First-principles data

## Zn4P6N12S (I-43m), -4.5% strain along [111], no Poisson relaxation
r2SCAN results
E_strained − E_unstrained: 24.05 meV per atom
stress along the uniaxial loading direction (positive for tension): -14.26 GPa

## K2TaCl6 (Fm-3m), -1% biaxial strain in the (110) plane
SevenNet-l3i5 (machine-learned potential) results
E_strained − E_unstrained: 0.338 meV per atom
average in-plane normal stress (+ tensile, − compressive): -0.182 GPa

## Mg2SnSiN4 (I-4), -4.5% (001) biaxial strain, out-of-plane dimension fixed
PBEsol+D3 results
E_strained − E_unstrained: 54.71 meV per atom
average in-plane normal stress (+ tensile, − compressive): -17.47 GPa

## Hf4Ti2SiGe3 (Amm2), -2.4% [100] uniaxial strain
MACE-MPA-0 (machine-learned potential) results
E_strained − E_unstrained: 4.490 meV per atom
stress along the uniaxial loading direction (positive for tension): -3.334 GPa